r2SCAN+U gives Sr₂V₃O₉ [Cc] a magnetic moment of 0.00 Bohr magnetons per atom.

r²SCAN gives interstitial N in Sr5Al9 [R-3m] a change in total magnetic moment of the cell on adding one N atom of 0.00 Bohr magnetons.

r²SCAN predicts that the (001) face of CrB-type tantalum monoboride has an E_vac − EF of 3.59 eV. When TaB (Cmcm) is measured, the work function is 2.9 eV.

r²SCAN predicts that the (102̄) face of Ca₂GaSbO₆ [P2₁/c] has a surface energy γ of 1.61 J/m².

r²SCAN gives Pb2HfF8 [C2/m] a calculated bandgap energy of 5.48 eV.

r2SCAN+rVV10 predicts that Na₅TlF₈ [Immm] has a magnetic moment of 0.00 Bohr magnetons per atom.

the study of a defect (r2SCAN, against HSE06's band edges) predicts that an interstitial beryllium atom in LaBiO₃ [R3c] has a mid-gap defect formation energy in the most favourable chemical-potential limit of 2.59 eV and an interstitial E_f at EF = Eg/2 (elemental chemical potential) of -1.05 eV.

r²SCAN gives Sc₁₇Ir₆MoO₃₆ [P1] a density of 6.11 g/cm³, an energy relative to competing phases of 122 meV per atom and a cohesive energy per atom of 6.58 eV per atom.